Calculated properties

- 3R-NbSe2: rev-vdW-DF2 D(E) averaged from about 0.4 eV below to about 0.4 eV above EF 0.746 states/eV per atom, G_VRH 24.06 GPa, VRH-averaged elastic modulus E 61.07 GPa, elastic modulus C11 140.0 GPa, elastic modulus C12 46.28 GPa, elastic modulus C13 11.34 GPa